{"compound": "Tl2Ge2Cl3Br3", "space_group": "P-4m2, No. 115", "method": "PET-OMAD-S (machine-learned potential)", "energy of formation [eV per atom]": -0.81}
{"compound": "TiNbSr2O6", "space_group": "P4/mmm, No. 123", "method": "DFT (PBE)", "remark": "doubtful: it includes the strain energy of another functional's geometry", "energy of formation [eV per atom]": -3.00}